Computed values

1. rutile stannic oxide in P4₂/mnm, Al–Sb defect pair (Al_Sn–Sb_Sn), charge +1, spin 1/2, about C1 symmetry, nucleus: Sn with 6 O at 2.03 to 2.22 Å, 2.22 Å from the atom with the most spin, the lower in isotropic coupling's size of 2 such: DD-PBE0 on HSE06 geometries (remark: the isotropic part lacks core polarization) isotropic ¹¹⁹Sn hyperfine coupling constant A_iso 108 MHz, anisotropic part (A∥ − a)/2 of the ¹¹⁹Sn hyperfine interaction 6.21 MHz